## Cs3Te2Se2 (space group #2)
r2SCAN results
remark: doubtful: it includes the strain energy of another functional's geometry
heat of formation: -0.93 eV atom⁻¹

## ScV2B6 (space group #191)
r2SCAN results
heat of formation: -0.82 eV atom⁻¹

## ordered W0.75Mo0.25Si2 (space group #65)
r2SCAN results
heat of formation: -0.34 eV atom⁻¹

## Bi2In3SbTe9 (space group #8), 2D sheet, number of layers: 1
PET-MAD-S 1.6 (machine-learned potential) results
remark: doubtful: it includes the strain energy of another functional's geometry
heat of formation: -0.30 eV atom⁻¹

## KCaBr3 (potassium calcium bromide) (space group #148)
LDA results
remark: doubtful: it includes the strain energy of another functional's geometry
heat of formation: -2.19 eV atom⁻¹

## SrNiAl2 (space group Cmcm)
r2SCAN+rVV10 results
heat of formation: -0.44 eV atom⁻¹

## WMn2Ga (space group #123)
HSE06 results
remark: doubtful: it includes the strain energy of another functional's geometry
heat of formation: 0.42 eV atom⁻¹

## Ti2ZrMoSe7Te (space group #6)
r2SCAN results
remark: doubtful: it includes the strain energy of another functional's geometry
heat of formation: -1.04 eV atom⁻¹

## HfTiNiSi2 (space group I-4m2)
r2SCAN results
heat of formation: -0.54 eV atom⁻¹

## Ba2AuO4 (space group #139)
HSE06 results
remark: doubtful: it includes the strain energy of another functional's geometry
heat of formation: -1.55 eV atom⁻¹

## Nb4Te3SeS4 (space group Pm)
r2SCAN+D3(BJ) results
remark: doubtful: it includes the strain energy of another functional's geometry
heat of formation: -0.93 eV atom⁻¹

## Ba3SrAu8Al4Sn4 (space group #107)
r2SCAN results
heat of formation: -0.66 eV atom⁻¹

## Ba3Sr3Ir3Al2Ga (space group Cm)
SG4 results
heat of formation: -0.34 eV atom⁻¹

## Ti2RuNi2Al5 (space group #123)
PBEsol results
heat of formation: -0.56 eV atom⁻¹

## Sc3NiPtCu3 (space group #190)
OFR2 results
remark: doubtful: it includes the strain energy of another functional's geometry
heat of formation: -0.46 eV atom⁻¹

## NbTi2SnS8 (space group #5), 2D sheet, number of layers: 1
rVV10 results
heat of formation: -0.99 eV atom⁻¹